Simulation summary

adatom of H on free-standing monolayer ZrNCl (β)
functional: rev-vdW-DF2
remark: depends on the cell's size; a carrier spreads over the cell; the same atoms are lower as another defect; not checked against measurements
binding energy of the free neutral atom to the sheet (positive if bound): 0.37 eV